{"formula": "4H-SiC", "case": "complex formed by a carbon-on-silicon antisite defect and a fluorine-for-carbon substitution, Si_h–C_k site pair, total magnetization 1 μ_B (q = +2) and 0 μ_B (q = +1)", "xc": "DD-r²SCAN", "remark": "may be a broken-symmetry spin state; one vibration describes it poorly; such values missed their lab check", "Huang–Rhys factor on the q = +2 potential energy surface, starting from the q = +1 structure": 18, "effective mode energy in charge state +2, one-dimensional +2/+1 configuration coordinate [meV]": 32, "Huang–Rhys factor on the q = +1 potential energy surface, starting from the q = +2 structure": 11, "effective mode energy in charge state +1, one-dimensional +2/+1 configuration coordinate [meV]": 41, "emission linewidth at 0 K for hole capture by the +1 charge state [eV]": 0.30}
{"formula": "quartz (SiO2)", "sg": "No. 154", "case": "complex formed by a nitrogen-for-oxygen substitution and a hydrogen interstitial defect, total magnetic moment 1 μB for q = -1 and 0 μB for q = -2, metastable configuration at q = -2", "xc": "HSE", "remark": "one charge is never the lowest (negative U); the pair isn't bound at some charges; one vibration describes it poorly; from an extrapolated curve; such values missed their lab check", "Huang–Rhys factor on the q = -2 potential energy surface, starting from the q = -1 structure": 63}
{"formula": "sapphire (Al2O3)", "case": "arsenic-for-oxygen substitution, total magnetization (μB): 0 for q = +1, 1 for q = 0", "xc": "HSE", "remark": "a lower electronic state was found; one vibration describes it poorly; such values missed their lab check", "Huang–Rhys factor on the q = +1 potential energy surface, starting from the q = 0 structure": 44, "effective mode energy in charge state +1, one-dimensional +1/0 configuration coordinate [meV]": 31, "Huang–Rhys factor on the q = 0 potential energy surface, starting from the q = +1 structure": 84, "effective mode energy in charge state 0, one-dimensional +1/0 configuration coordinate [meV]": 27, "0 K emission peak width (FWHM) for capture of a CBM electron by the +1 charge state [eV]": 0.66, "emission linewidth at 0 K for hole capture by the 0 charge state [eV]": 0.50}
{"formula": "rutile SnO2", "sg": "No. 136", "case": "carbon-for-oxygen substitution, total magnetization (μB): 1 for q = +3, 0 for q = +2", "xc": "DD-r²SCAN", "remark": "it has rearranged away from the named sites; the same atoms are lower as another defect; one vibration describes it poorly; from an extrapolated curve; such values missed their lab check", "Huang–Rhys factor on the q = +2 potential energy surface, starting from the q = +3 structure": 78}
{"formula": "2H-MoS2", "sg": "P63/mmc", "case": "interstitial H, net spin 0 μB at charge +1 and 1 μB at charge 0", "xc": "HSE", "remark": "one vibration describes it poorly; such values missed their lab check", "Huang–Rhys factor on the q = +1 potential energy surface, starting from the q = 0 structure": 11, "effective mode energy in charge state +1, one-dimensional +1/0 configuration coordinate [meV]": 66, "Huang–Rhys factor on the q = 0 potential energy surface, starting from the q = +1 structure": 5.5, "effective mode energy in charge state 0, one-dimensional +1/0 configuration coordinate [meV]": 61}
{"formula": "wurtzite BeO", "sg": "No. 186", "case": "boron-for-beryllium substitution, total magnetic moment 1 μB for q = -2 and 0 μB for q = -3, metastable configuration at q = -2", "xc": "HISS", "remark": "one charge is never the lowest (negative U); one vibration describes it poorly; such values missed their lab check", "Huang–Rhys factor on the q = -2 potential energy surface, starting from the q = -3 structure": 36, "effective mode energy in charge state -2, one-dimensional -2/-3 configuration coordinate [meV]": 67, "Huang–Rhys factor on the q = -3 potential energy surface, starting from the q = -2 structure": 33, "effective mode energy in charge state -3, one-dimensional -2/-3 configuration coordinate [meV]": 73, "emission linewidth at 0 K for hole capture by the -3 charge state [eV]": 0.74}
{"formula": "zinc-blende GaP", "sg": "No. 216", "case": "gallium interstitial, total magnetization (μB): 0 for q = +1, 1 for q = 0", "xc": "HSE", "remark": "one charge is never the lowest (negative U); one vibration describes it poorly; from an extrapolated curve; such values missed their lab check", "Huang–Rhys factor on the q = 0 potential energy surface, starting from the q = +1 structure": 56}
{"formula": "bixbyite In2O3", "sg": "No. 206", "case": "complex formed by a nitrogen-for-oxygen substitution and a hydrogen interstitial defect, total magnetic moment 0 μB for q = +2 and 1 μB for q = +1, metastable configuration at q = +2", "xc": "HISS", "remark": "one charge is never the lowest (negative U); a lower electronic state was found; one vibration describes it poorly; such values missed their lab check", "Huang–Rhys factor on the q = +2 potential energy surface, starting from the q = +1 structure": 37, "effective mode energy in charge state +2, one-dimensional +2/+1 configuration coordinate [meV]": 64, "effective mode energy in charge state +1, one-dimensional +2/+1 configuration coordinate [meV]": 39}
{"formula": "h-BN", "sg": "No. 194", "case": "missing boron atom, total magnetization (μB): 2 for q = -1, 1 for q = -2", "xc": "DD-r²SCAN", "remark": "one vibration describes it poorly; such values missed their lab check", "Huang–Rhys factor on the q = -1 potential energy surface, starting from the q = -2 structure": 48, "effective mode energy in charge state -1, one-dimensional -1/-2 configuration coordinate [meV]": 29, "Huang–Rhys factor on the q = -2 potential energy surface, starting from the q = -1 structure": 9.4, "effective mode energy in charge state -2, one-dimensional -1/-2 configuration coordinate [meV]": 81, "emission linewidth at 0 K for hole capture by the -2 charge state [eV]": 0.39}